Calculated properties

* clean Cu(100), surface Cu atom (bonded to 8 Cu, and to N of the adsorbate; 0.2 Å above the adsorbate-free surface's top heavy atom; one of 3 alike) beside the adsorbed product of the step N2H4 → NHNH2* + H* (N2H4 dissociates at a bond to H), areal coverage of 0.99 per square nanometer: RPBE ΔSCF on r²SCAN+rVV10 geometries (remark: the product may have lower forms) binding energy of the Cu 2p3/2 photoemission line (zero at the Fermi level, calibrated using one measured line) 932.50 eV, EB(Cu 2p3/2) − EB(substrate Cu 2p3/2) -0.31 eV